Simulation summary

| Crystal | Symmetry | System | Method | Remark | Result |
|---|---|---|---|---|---|
| Bi3SbTe6 | R-3m | interstitial Mg, an ordered alloy | DD-RSH-CAM + a hydrogenic model with r2SCAN's band mass | a lower state may be missing; spin-orbit coupling matters here, and is left out; this method missed its lab check | (+2/+1) double donor level above the valence band 0.56 eV; (+2/+1) double donor level below the conduction band 0.00 eV; (+1/0) donor level above the valence band 0.56 eV; (+1/0) donor level below the conduction band 0.00 eV |
| ordered GeSe0.25S0.75 | P-1 | Ta atom occupying a Ge lattice site (Ta_Ge), atomically ordered alloy, substitution at the 2i Wyckoff site, 3 neighbouring S atoms, average site–S distance 2.44 Å | HSE06 | spin-orbit coupling matters here, and is left out; less sure for a partly filled d or f shell | (+2/+1) double donor level above the valence band 0.36 eV; (+2/+1) double donor level below the conduction band 1.27 eV; (+1/0) donor level above the valence band 0.74 eV; (+1/0) donor level below the conduction band 0.89 eV; (0/-1) acceptor level above the valence band 1.16 eV; (0/-1) acceptor level below the conduction band 0.48 eV |
| 4H-SiC | P63mc | vacancy–B defect pair (V_Si–B_Si), most stable geometry for each charge state | DD-r2SCAN | the spin is unsure; the pair may not be bound; its two charges lie on unlike sites or axes; not checked against measurements | (-2/-3) triple acceptor level above the valence band 2.87 eV; pressure dependence of the (-2/-3) level above EV, d(ET − EV)/dP 10 meV/GPa; rate of change with pressure of EC − ET for the (-2/-3) level -7 meV/GPa |
| rhombohedral BaTiO3 | - | Cr atom occupying a Ba lattice site (Cr_Ba) | HSE06 | less sure for a partly filled d or f shell; a charge may not be stable; the host's gap is unsure; this method missed its lab check | (+4/+3) transition level above the valence band 0.17 eV |
| HfZrO4 | Pc | S on O's site, on the O site with 2 Hf + 2 Zr neighbours at a mean 2.19 Å, net spin 0 μB at charge +6 and 1 μB at charge +5 | DD-r2SCAN | it has rearranged away from the named sites; one charge is never the lowest (negative U); an unsure charge correction; a lower structure may be missing | (+6/+5) transition level above the valence band 3.36 eV; (+6/+5) transition level below the conduction band 2.97 eV |
| α-Ge | - | P–P defect pair (P_Ge–P_Ge), net magnetization 0 μB (q = +2), 1 μB (q = +1) | r²SCAN | the pair isn't bound at some charges; one charge would lose its carrier to a band; this method missed its lab check | (+2/+1) double donor level above the valence band -0.01 eV; (+2/+1) double donor level below the conduction band 0.45 eV |
| ordered AlSb0.125As0.875 | F-43m | Ba atom occupying an Al lattice site (Ba_Al), site 16e of an ordered alloy, 4 As neighbours, ⟨d⟩ = 2.48 Å | r2SCAN with HSE06 band edges | this method missed its lab check | (0/-1) acceptor level above the valence band 0.82 eV; (0/-1) acceptor level below the conduction band 0.84 eV |
| W-for-Te substitution in a freestanding 2H-phase MoTe2 monolayer | - | - | r2SCAN+rVV10 + SOC | such values missed their lab check | (+2/+1) double donor level above the valence band -0.57 eV; (+2/+1) double donor level below the conduction band 1.61 eV; (+2/+1) charge transition level relative to the vacuum level -5.52 eV; (+1/0) donor level above the valence band 0.12 eV; (+1/0) donor level below the conduction band 0.91 eV; (+1/0) charge transition level relative to the vacuum level -4.82 eV |
| monoclinic As2Te3 | - | vanadium atom occupying an As lattice site, 4i Wyckoff site, 6 Te neighbours, mean distance 2.87 Å | r2SCAN+rVV10 with HSE06 band edges | spin-orbit coupling matters here, and is left out; less sure for a partly filled d or f shell; this method missed its lab check | (0/-1) acceptor level above the valence band 0.47 eV; (0/-1) acceptor level below the conduction band 0.29 eV |
| wurtzite AlN | - | Zr–Sc defect pair (Zr_Al–Sc_Al), most stable geometry for each charge state | HSE06 | its two charges lie on unlike sites or axes; not checked against measurements | (0/-1) acceptor level above the valence band 4.78 eV; pressure dependence of the (0/-1) level above EV, d(ET − EV)/dP 1 meV/GPa; rate of change with pressure of EC − ET for the (0/-1) level 42 meV/GPa |
| zinc-blende GaAs | F-43m | Te on As's site next to a vacancy of Ga, in its lowest form at each charge | DD-r2SCAN | the spin is unsure | (0/-1) acceptor level above the valence band 0.29 eV; pressure dependence of the (0/-1) level above EV, d(ET − EV)/dP -7 meV/GPa; rate of change with pressure of EC − ET for the (0/-1) level 121 meV/GPa |
| rutile GeO2 | P42/mnm | Ga–Ga defect pair (Ga_Ge–Ga_Ge), most stable geometry for each charge state | DD-r2SCAN | not checked against measurements | (0/-1) acceptor level above the valence band 0.93 eV; pressure dependence of the (0/-1) level above EV, d(ET − EV)/dP -5 meV/GPa; rate of change with pressure of EC − ET for the (0/-1) level 58 meV/GPa |
| Zn2SnO4 | P4122 | F atom occupying an O lattice site (F_O), at the 8d position surrounded by 3 Zn and 1 Sn atoms at 2.04 Å on average | HSE06 + a hydrogenic model with r2SCAN's band mass | the host's gap may be too narrow; this method missed its lab check | (+1/0) donor level above the valence band 3.28 eV; (+1/0) donor level below the conduction band 0.03 eV |
| monoclinic HfO2 | - | S–N defect pair (S_O–N_O), most stable geometry for each charge state | r²SCAN | its two charges lie on unlike sites or axes; not checked against measurements | (+1/-1) transition level above the valence band 2.11 eV; pressure dependence of the (+1/-1) level above EV, d(ET − EV)/dP -1 meV/GPa; rate of change with pressure of EC − ET for the (+1/-1) level 6 meV/GPa |
| monoclinic Ga2O3 | - | H–Ca defect pair (H_i–Ca_Ga), most stable geometry for each charge state | HSE06 | not checked against measurements | (+1/0) donor level above the valence band 0.48 eV; pressure dependence of the (+1/0) level above EV, d(ET − EV)/dP -5 meV/GPa; rate of change with pressure of EC − ET for the (+1/0) level 52 meV/GPa |
| rhombohedral MoS2 | - | Pd atom occupying a Mo lattice site (Pd_Mo) | HSE06 | less sure for a partly filled d or f shell; a charge may not be stable; a lower state may be missing | (-1/-2) double acceptor level above the valence band 1.14 eV; (-1/-2) double acceptor level below the conduction band 0.16 eV |
| fluorite CaF2 | - | F–vacancy defect pair (F_i–V_Ca), most stable geometry for each charge state | DD-r2SCAN | not checked against measurements | (0/-1) acceptor level above the valence band 3.49 eV; pressure dependence of the (0/-1) level above EV, d(ET − EV)/dP 21 meV/GPa; rate of change with pressure of EC − ET for the (0/-1) level 50 meV/GPa |
| alpha-Al2O3 | - | vacancy–Y defect pair (V_O–Y_Al), net magnetization 0 μB (q = 0), 1 μB (q = -1) | DD-r2SCAN | - | (0/-1) acceptor level above the valence band 7.99 eV; (0/-1) acceptor level below the conduction band 2.16 eV |
| diamond cubic Si | - | Cr–Al defect pair (Cr_i–Al_Si), most stable geometry for each charge state | r²SCAN | - | (+1/0) donor level above the valence band 0.13 eV; pressure dependence of the (+1/0) level above EV, d(ET − EV)/dP 1 meV/GPa; rate of change with pressure of EC − ET for the (+1/0) level -19 meV/GPa |
| In_Si defect in a free-standing WSi2N4 monolayer | - | - | dielectric-dependent range-separated hybrid r2SCAN | an unsure charge correction; such values missed their lab check | (-1/-2) double acceptor level above the valence band 2.96 eV; (-1/-2) double acceptor level below the conduction band 0.30 eV; (-1/-2) charge transition level relative to the vacuum level -2.83 eV |
| Al7BN8 | Cm | Bi replacing Al, ordered alloy, Wyckoff position 4b, coordinated by 4 N at an average distance of 1.88 Å | HSE06 | spin-orbit coupling matters here, and is left out; a charge may not be stable; the host's gap may be too narrow | (0/-1) acceptor level above the valence band 4.38 eV; (0/-1) acceptor level below the conduction band 0.66 eV |
| ZnMgO2 | Pmc2_1 | substitutional K on the Zn site, ordered alloy | r2SCAN with HSE06 band edges + a polaron self-interaction correction | the host's gap may be too narrow; this method missed its lab check | (0/-1) acceptor level above the valence band 1.46 eV; (0/-1) acceptor level below the conduction band 2.40 eV |
| zinc blende ZnSe | - | Er atom occupying a Zn lattice site (Er_Zn) | r2SCAN with HSE06 band edges + a hydrogenic model with r2SCAN's band mass | the host's gap may be too narrow; this method missed its lab check; 4f levels left out | (+1/0) donor level above the valence band 2.40 eV; (+1/0) donor level below the conduction band 0.02 eV |
| tetragonal PbTiO3 | P4mm | Rh on Pb's site | DD-RSH-CAM | less sure for a partly filled d or f shell; a charge may not be stable | (+2/+1) double donor level above the valence band 0.01 eV; (+2/+1) double donor level below the conduction band 3.85 eV |